First-principles data

We ran r²SCAN+U on GaCrWO6 (Pbcn) and found that its net magnetic moment is 0.00 μB/atom.
When Mg3SiTe (R3c) is calculated with PBE, the volume is 25.5 Å³/atom.
When Ga2B3P5O20 (C2) is calculated with G0W0 with the Bethe-Salpeter equation (from r²SCAN), the energy of the lowest direct exciton by G0W0 and the Bethe-Salpeter equation is 8.33 eV and the calculated binding energy of the exciton that the optical gap counts is 1.28 eV.
We ran r²SCAN+rVV10 on BaIn2Te4 (Cccm) and found that its energy to give off solid Te is 0.73 eV per Te atom and its mass that the first step gives off as Te is 14.5 %.
When SrAgTeF (P4/nmm) (gap: G0W0, wavelength: 450, thickness: 500) is calculated with r2SCAN, the calculated Kane energy of the transition across the least direct gap is 3.51 eV.
When ThRhSn (P-62m) is calculated with r2SCAN, the formation energy is -0.98 eV/atom.
When GdMgPtPb (F-43m) is calculated with r²SCAN+rVV10, the largest atomic moment is 7.09 μB, the magnetisation is 0.00 T, the size of the spin polarisation at Fermi level is 0.0 % and the lead of parallel spins over the best other order is -5.5 meV per magnetic atom.
We ran r2SCAN on RbCoO3 (P63/mmc) and found that its largest atomic moment is 1.14 μB, its magnetisation is 0.32 T, its size of the spin polarisation at Fermi level is 100 % and its lead of parallel spins over the best other order is 2 meV per magnetic atom.